Crystal	Space group	Case	Functional	Remark	Surface energy [J/m2]
rhombohedral TiWNb₂C₄	R3m	(11-20) face, 6.2 Å thick	HSE06 hybrid DFT	doubtful: it includes the strain energy of another functional's geometry	3.25
monoclinic Sc₂Fe₂CSn₂	C2/m	(010) face, 5.1 Å thick	DFT (PBEsol)	-	1.66